Calculations on cubic Al4Pt3Co (Im-3m) with r2SCAN+SOC yield a net magnetic moment μ of 0.20 μ_B/atom. Calculations on the (110) surface of LaInOSe2 (Aem2) (5.3 Å film) with hybrid DFT (HSE06) yield an ionization energy of 5.94 eV. With PBEsol+SOC, we obtain for the (100) surface of tetragonal Ni3Rh4Ge (I4/mmm) (3.8 Å thick film) a net magnetic moment μ of 0.60 μ_B/atom. With SevenNet-l3i5 (machine-learned potential), we obtain for monoclinic Zr5Hf3C4S2O2 (Pm) a mean atomic volume of 14.1 Å3/atom. With DFT (LDA), we obtain for orthorhombic PtNiTa5Ti (Pmm2) a mean atomic volume of 15.8 Å3/atom. Calculations on the (11-20) surface of rhombohedral AlB3As4 (R3m) (7.0 Å thick film) with DFT (PBEsol) yield a surface energy of 0.96 J/m^2. With r2SCAN+D3(BJ)-ATM, we obtain for the neutral point defect Ge_As in monoclinic Fr2GeAs2 (C2/c) (30-atom supercell) a net spin magnetisation per cell of 1 μB and a maximum local spin moment of 0.287 μB. Calculations on orthorhombic Sn7Y3 (Cmmm) with MVS yield a density of electronic states g(E) within roughly 0.2 eV on either side of the Fermi level of 0.349 states/eV per atom. With r2SCAN+SOC, we obtain for the point defect Hf_In in beta-W-type InNb3 (1/8 substitution) (remark: doubtful: it includes the strain energy of another functional's geometry) an energy of substitution of -0.14 eV. Calculations on tetragonal Al2YLa (P4/mmm) with DFT (PBEsol) yield a Debye temperature (elastic) of 308.6 K. Calculations on the point defect Cd_Sn in 4H-tin disulfide (1/18 substitution) with r2SCAN+D3(BJ) yield an energy of substitution of 2.21 eV. Calculations on tetragonal NiRhLaSi2 (I-4m2) with PBEsol+DMFT yield a largest screened d-shell local moment in the paramagnetic phase of 0.137 μB and a largest instantaneous d-electron local moment of 1.179 μB. With DFT (r2SCAN), we obtain for TaNiPdAu (F222) a mass density of 15.20 g/cm3, an average nearest-neighbor distance of 2.755 Å, an average distance d_avg from Pd to the 12 nearest atoms of 2.758 Å and an average distance d_avg from Ni to the 12 nearest atoms of 2.758 Å. With DFT (r2SCAN), we obtain for Ti6Bi2As (P31m) a cell parameter a of 7.269 Å and a lattice constant c of 3.677 Å. Calculations on In2Si2O7 (C2/m) with SCAN+rVV10 yield a computed largest Eg near the Fermi energy of 3.537 eV and a computed HOMO-LUMO energy gap ΔEHL of 3.537 eV. Calculations on hexagonal Zn3Cu2PdSc3 (P-62m) with DFT (r2SCAN) yield a computed bandgap energy of 0.00 eV.